{"compound": "monoclinic hafnium oxide", "space_group": "P2₁/c, monoclinic", "system": "complex formed by a carbon-for-oxygen substitution and a tin-for-hafnium substitution, O site (3 × Hf, 2.04–2.14 Å), q = +2", "method": "DFT (r2SCAN)", "remark": "such values missed their lab check", "O 1s BE(defective) − BE(pristine), initial state only, single atom, higher-valued of 2 kinds of site at 3.1 Å from the defect centre [eV]": 0.59, "initial-state ΔBE(O 1s) vs. defect-free crystal (single atom at r = 3.2 Å from defect center) [eV]": 0.57, "initial-state ΔBE(O 1s) vs. defect-free crystal (single atom at r = 3.3 Å from defect center) [eV]": 0.49, "O 1s binding energy shift from the defect-free crystal in the initial-state approximation, for one atom 3.6 Å from the defect centre (lower value of 2 site types at this distance) [eV]": 0.51, "O 1s BE(defective) − BE(pristine), initial state only, single atom, higher-valued of 2 kinds of site at 3.6 Å from the defect centre [eV]": 0.83, "initial-state ΔBE(O 1s) vs. defect-free crystal (single atom at r = 5.4 Å from defect center) [eV]": 0.61}